First-principles data

Formula & Space group & Theory & Result \\
\hline
SnIr$_3$Sc$_3$P$_2$ & P-62m, #189 & r2SCAN meta-GGA & D$_{calc}$ 10.03 g/cm^3; decomposition energy (negative if stable) 10 meV per atom; cohesive energy 5.99 eV/atom; DOS at E$_F$ 0.33 per eV per atom \\
GaZn$_2$SbO$_6$ & R3, #146 & r2SCAN meta-GGA & electron effective mass for density of states calculations 0.25 mₑ; m*$_e$ along the lightest axis 0.25 mₑ; heaviest principal electron mass 0.26 mₑ; CB to CB+1 separation ΔE at the CBM k-point 4.32 eV; hole density-of-states effective mass 12.19 mₑ; hole effective mass in the lightest direction 2.20 mₑ \\